harmonic transition-state theory on r²SCAN+rVV10//rev-vdW-DF2 predicts that the F-transfer step from adsorbed BH2F to the Ru(0001) surface, BH2F* → BH2* + F* (remark: the same calculation in rev-vdW-DF2 missed its lab check on barriers; a bond is so stretched that an adsorbate may be little more than its pieces) has a log10 of the forward rate constant in s⁻¹ (200 °C) of -2.5, a log10 of the forward rate constant in s⁻¹ (300 °C) of 0.0 and a log10 of the forward rate constant in s⁻¹ (400 °C) of 1.9.

harmonic transition-state theory on optB88-vdW//rev-vdW-DF2 gives the reaction (CH3)3CNH* + O* → (CH3)3CN* + OH* on the Mo(110) surface (remark: the same calculation in rev-vdW-DF2 missed its lab check on barriers) a log10 of the forward rate constant in s⁻¹ (200 °C, per site at unit coverages) of 4.1, a log10 of the forward rate constant in s⁻¹ (300 °C, per site at unit coverages) of 5.7, a log10 of the forward rate constant in s⁻¹ (400 °C, per site at unit coverages) of 6.8 and a log10 of the backward rate constant in s⁻¹ (300 °C, per site at unit coverages) of 5.0.